DFT results

| compound | system | method | shortest Al-O bond in the coordination sphere of the central atom [Å] | longest center-to-ligand Al-O distance [Å] | intrinsic atomic orbital partial charge on the central aluminum [e] | Bader charge of the central Al atom [e] |
|---|---|---|---|---|---|---|
| gaseous Al(tfac)3 | tfac: trifluoroacetylacetonato | PBE0-D3(BJ) | 1.881 | 1.888 | 1.32 | 2.60 |